crystal, functional, remark, forward barrier from the local minimum just before the transition state [eV], reverse barrier from the local minimum just after the transition state [eV]
the reaction CH2NH* → CH2N* + H* on η2-CuAl(001), non-spin-polarized r2SCAN+rVV10//rev-vdW-DF2, the same calculation in rev-vdW-DF2 missed its lab check; these minima needn't be the lowest, 1.204, 0.693
the reaction Al(N(CH3)2)I* → Al(N(CH3)2)* + I* on θ-CuAl2(101), non-spin-polarized r2SCAN+rVV10//rev-vdW-DF2, the same calculation in rev-vdW-DF2 missed its lab check; these minima needn't be the lowest, 0.410, 0.247